Calculated properties

formula; symmetry; method; C11 [GPa]; C12 [GPa]; C13 [GPa]; C22 [GPa]; C23 [GPa]; C33 [GPa]
orthorhombic Ta3VRu2; Cmmm; DFT-r2SCAN; 377; 215; 169; 384; 165; 424